Simulation summary

When Ba3SrO4 (space group Cmmm) is calculated with DFT (PBEsol), the static εr is 116.6.
When AcZn2PN4 (space group I-42m, No. 121) (+2.25% biaxial strain in the (100) plane, other dimensions held) is calculated with r2SCAN meta-GGA, the static εr is 18.4.
Measurements on Al2O3 (R-3c) find a static permittivity of 9.9 (ceramic, 99% alumina). When Al2O3 (space group Pbcn) is calculated with r2SCAN meta-GGA, the static εr is 11.6.
We ran DFT (PBEsol) on La4O2Te3S (space group Cm, No. 8) (remark: doubtful) and found that its static εr is 24.3.
We ran r2SCAN+D3(BJ) on strontium metavanadate (space group C2/m, No. 12) (+0.8% biaxial strain in the (010) plane) and found that its static εr is 21.2.
We ran DFT (PBEsol) on LaYV2O8 (space group I-4m2, No. 119) (at 9 GPa) and found that its static εr is 11.0.
We ran DFT (PBEsol) on zinc metasilicate (space group R3c, No. 161) and found that its static εr is 24.3.
In the lab, unstrained SiC (3C and 6H) shows a static permittivity of 9.7. When 8H-silicon carbide (space group P63mc, No. 186) (+1.5% uniaxial strain along [1-100]) is calculated with DFT (PBEsol), the static εr is 10.6.
We ran r2SCAN+D4 on GaAl3As4 (space group Pmm2, No. 25) and found that its static εr is 10.8.
When K2PtCl6-type rubidium hexachlorotitanate is calculated with r2SCAN meta-GGA, the static εr is 6.9.
When BaIn2Te2Se2 (space group C2, No. 5) is calculated with DFT (PBEsol), the static εr is 13.4.
When unstrained Sr2P2O7 (α, Pnma) is measured, the static permittivity is 7.1 (ceramic, microwave frequency). We ran r2SCAN meta-GGA on strontium pyrophosphate (space group C2/m, No. 12) (+2.25% shear strain between [001] and [010]) and found that its static εr is 7.9.